crystal, system, method, remark, result
"aniline adsorbed on bare Si(100), with buckled dimers (p(2×2))", "undissociated, 0.85 molecules/nm²", RPA+rSE@PBEsol//r2SCAN+rVV10, this method missed its lab check, adsorbate binding energy Eb (more negative = stronger binding) -2.27 eV
"Hf(NEtMe)4 adsorbed on Si0.5Ge0.5(100)-(2×1), with one H on each dimer atom", "undissociated, 0.41 molecules/nm²", HSE06-D3//r2SCAN+rVV10, not checked against measurements; one random arrangement of the alloy, adsorbate binding energy Eb (more negative = stronger binding) -0.92 eV
"adsorbed F atom on I-precovered Mo(110), I precoverage 6.2 × 10¹⁴ cm⁻²", surface cell area 1.12 nm², optB88-vdW//rev-vdW-DF2, the same calculation in rev-vdW-DF2 missed its lab check on clean surfaces, "adsorption energy ΔE_ads (exothermic negative) -4.89 eV; change in adsorbate binding energy from the clean surface (positive = weakened, negative = strengthened) 0.29 eV"
WCl6 on the hydroxylated (-111) facet of monoclinic-phase HfO2 bearing both terminal (2.3 nm⁻²) and bridging (2.3 nm⁻²) OH, "undissociated, 0.76 molecules/nm²", r2SCAN+rVV10, "not checked against measurements; at best metastable, as a reacted form is lower in r2SCAN+rVV10; a bond of the surface opens", adsorbate binding energy Eb (more negative = stronger binding) -1.49 eV
AlCl3 on alpha-cristobalite SiO2(101) bearing 4.9 surface Si-H bonds per nm², "undissociated, 0.61 molecules/nm²", rev-vdW-DF2//r2SCAN+rVV10, "not checked against measurements; counts from the monomer, though the vapour can be largely dimers", adsorbate binding energy Eb (more negative = stronger binding) -0.82 eV
HCl on the bare surface of amorphous InGaZnO4, "undissociated, 0.86 molecules/nm²", rev-vdW-DF2//r2SCAN+rVV10, "not checked against measurements; one small patch, and a learned potential made the glass; at best metastable, as a reacted form is lower in r2SCAN+rVV10", adsorbate binding energy Eb (more negative = stronger binding) -0.41 eV
HfCl4(ads) on bare α-phase Al2O3(0001), "undissociated, 0.73 molecules/nm²", HSE06-D3//r2SCAN+rVV10, "not checked against measurements; at best metastable, as a reacted form is lower in r2SCAN+rVV10", adsorbate binding energy Eb (more negative = stronger binding) -4.61 eV
Ru(acac)3 adsorbed on Ru(0001) precovered with 3.8 NH per nm², "1.59 nm² cell, acac: acetylacetonate", RPBE//rev-vdW-DF2, the same calculation in rev-vdW-DF2 missed its lab check on clean surfaces, "adsorption energy ΔE_ads (exothermic negative) 2.20 eV; change in adsorbate binding energy from the clean surface (positive = weakened, negative = strengthened) 1.15 eV"
H2 adsorbed on Ir(111) with a precoverage of 7.8 CH nm⁻², surface cell area 1.03 nm², r2SCAN+rVV10//rev-vdW-DF2, the same calculation in rev-vdW-DF2 missed its lab check on clean surfaces, "adsorption energy ΔE_ads (exothermic negative) -0.15 eV; change in adsorbate binding energy from the clean surface (positive = weakened, negative = strengthened) -0.10 eV"
"atomic N adsorbed on TiN(111), with a full layer of O in the places of the next N, and H on one O in three", surface concentration 1.08E14 cm-2, RPBE, not checked against measurements; an idealized termination; a bond of the surface opens, adsorbate binding energy Eb (more negative = stronger binding) -5.40 eV; E_ads (vs. ½ N2) -0.33 eV
"Mo(CO)6 on F-terminated monoclinic ZrO2(-111), 18.0 F per nm²", "undissociated, 0.75 molecules/nm²", ωB97M-V//r2SCAN+rVV10, "not checked against measurements; the surface is metastable, as it has a lower form; a bond of the surface opens", adsorbate binding energy Eb (more negative = stronger binding) -0.72 eV
CF2 on an otherwise clean Ta(110) surface, "undissociated, 0.81 molecules/nm²", rev-vdW-DF2, "the same calculation in r2SCAN+rVV10 missed its lab check; at best metastable, as a reacted form is lower in r2SCAN+rVV10", adsorbate binding energy Eb (more negative = stronger binding) -2.56 eV